First-principles data

- bare Mo(110) surface, surface Mo atom (bonded to 10 Mo, and to O of the adsorbate; level with the adsorbate-free surface's top heavy atom; one of 2 alike) beside reacted MeOH (split into CH3O (on Mo) and H (on Mo)), at a coverage of 0.89/nm²: RPBE ΔSCF on r2SCAN+rVV10 geometries (remark: other products may be lower) Mo 3d5/2 core-level binding energy (CLBE, Fermi-level reference, aligned to one measured peak) 227.80 eV, molybdenum 3d5/2 core-electron binding energy shift (ΔCEBE) from the same level in the substrate -0.10 eV